Calculations on kröhnkite-type Na$_{2}$Cd(SeO$_{4}$)$_{2}$·2H$_{2}$O with r²SCAN yield a phonon cutoff frequency of 3392 1/cm, a maximum ω$_{LO}$(Γ) of 3392 1/cm, a ⟨ω$_{ph}$⟩ of 638 1/cm, a θ$_{D}$ (from mean phonon frequency) of 1225 K, a largest gap in the phonon spectrum of 1588 1/cm and a zero-point energy (ZPE) of 118.7 meV/atom. With r2SCAN+U and HSE06, we obtain for triclinic MnTiV$_{2}$O$_{6}$ [P1] a max. polar LO freq. of 747 1/cm. With r²SCAN, we obtain for ZnAl2SiO6 [C2/c] a constant-volume specific heat capacity at 298 K of 0.673 J/g·K. Calculations on orthorhombic BaAu$_{2}$SnS$_{4}$ [C222$_{1}$] (evaluated at temperature T = 300 K) with r2SCAN+rVV10 yield a heat-carrier mean free path (median) of 26 nm, a median v$_{g}$ (heat carriers) of 1.4 km/s and a median τ of heat-carrying phonons of 15 ps. Calculations on Fe2TiSi [Fm-3m] with r²SCAN yield a max. polar LO freq. of 443 1/cm. Calculations on Ca2ScSbO6 [P21/c] with r²SCAN yield a √⟨u²⟩ per Cartesian component for Ca at 298 K of 0.081 Å, a √⟨u²⟩ per Cartesian component for Sc at 298 K of 0.060 Å, a √⟨u²⟩ per Cartesian component for Sb at 298 K of 0.050 Å and a √⟨u²⟩ per Cartesian component for O at 298 K of 0.079 Å. With r²SCAN, we obtain for tetragonal BaHg$_{2}$O$_{2}$Cl$_{2}$ [P4/mbm] (evaluated at temperature T = 300 K) a phononic part of the thermal conductivity for heat flow along the crystallographic a axis of 1.1 W/m·K, a b-direction phonon thermal conductivity k$_{ph}$ of 1.1 W/m·K and a κ$_{lat}$ (c axis) of 1.2 W/m·K. With r2SCAN + spin-orbit coupling, we obtain for free carriers (electrons) in tetragonal Ag$_{2}$MgGeTe$_{4}$ [I$\bar{4}$2m] (remark: The undoped crystal's own electrons and holes change the coefficient by 10 μV/K or more up to 10¹⁹ per cm³ at 600 K and up to 10²⁰ at 900 K, and the second set's often at heavier doping and lower temperature too. Those values hang on the gap, and on giving electrons and holes the same relaxation time. r2SCAN usually makes a gap too narrow. HSE06 gives these bands a gap of 0.60 eV) a Seebeck coefficient (1e+18 cm⁻³ doping, 300 K) of -223 μV/K, a Seebeck coefficient (1e+19 cm⁻³ doping, 300 K) of -146 μV/K, a Seebeck coefficient (1e+20 cm⁻³ doping, 300 K) of -84 μV/K and a Seebeck coefficient (1e+21 cm⁻³ doping, 300 K) of -32 μV/K. Calculations on CaRu2As2 [I4/mmm] with HSE06 + spin-orbit coupling yield an electrical conductivity per relaxation time σ/τ of the undoped material at room temperature of 360 ×10¹⁸ per Ω m s, an electrical conductivity per relaxation time σ/τ of the undoped material at 600 K of 360 ×10¹⁸ per Ω m s and an electrical conductivity per relaxation time σ/τ of the undoped material at 900 K of 360 ×10¹⁸ per Ω m s. With r2SCAN+U and HSE06, we obtain for triclinic Y$_{4}$MgV$_{3}$O$_{12}$ [P$\bar{1}$] an ε$_{inf}$ of 4.55, an ionic contribution to the dielectric constant of 15.9, a refractive index (RI) of 2.13, an optical birefringence of 0.065, a below-bandgap Fresnel reflectance of 0.131 and an α$_{el}$ of 28.9 Å³ per formula unit. With HSE06 + spin-orbit coupling, we obtain for p-type conduction in monoclinic Mg$_{2}$TeO$_{5}$ [C2/c] a Seebeck coefficient (1e+18 cm⁻³ doping, 900 K) of 828 μV/K, a Seebeck coefficient (1e+19 cm⁻³ doping, 900 K) of 630 μV/K, a Seebeck coefficient (1e+20 cm⁻³ doping, 900 K) of 431 μV/K and a Seebeck coefficient (1e+21 cm⁻³ doping, 900 K) of 236 μV/K. With r2SCAN + spin-orbit coupling, we obtain for Ga3AlP4 [P-43m] a thermoelectric power of the undoped crystal at 900 K of -75 μV/K. With r²SCAN, we obtain for perovskite sodium antimonate [Pnma] a vibrational contribution to the free energy at 50 K of 66 meV/atom, a vibrational contribution to the free energy at 100 K of 65 meV/atom, a vibrational contribution to the free energy at 200 K of 57 meV/atom, a vibrational contribution to the free energy at 298 K of 41 meV/atom, a vibrational contribution to the free energy at 600 K of -43 meV/atom and a vibrational contribution to the free energy at 1000 K of -211 meV/atom. Calculations on monoclinic Mn$_{2}$P$_{3}$O$_{10}$ [P2$_{1}$/m] with r2SCAN+U (remark: has imaginary modes; without LO-TO splitting) yield a highest-frequency Γ mode without LO–TO splitting of 1196 1/cm. With r2SCAN + spin-orbit coupling, we obtain for electrons in KGeON [Pca21] a (PF/τ)_max (300 K) of 2.6 ×10¹⁰ W/(m K² s), a (PF/τ)_max (600 K) of 7.1 ×10¹⁰ W/(m K² s) and a (PF/τ)_max (900 K) of 13 ×10¹⁰ W/(m K² s). Calculations on rhombohedral GST124 [R3m] with r2SCAN+rVV10 (remark: may be too low, without LO-TO splitting) yield a phonon cutoff frequency of 183 1/cm.